| Crystal | Space group | Case | Method | Mean energy to give off all its In as a solid [eV per In atom] | Releasable In content by mass [%] |
|---|---|---|---|---|---|
| In9La11Rh4 | Cmmm | species: In | r2SCAN+rVV10 | 1.18 | 34.8 |